compound  symmetry  theory  magnetic moment [μ_B/atom]
CaFeSn  P4/nmm  MS-PBEl  0.87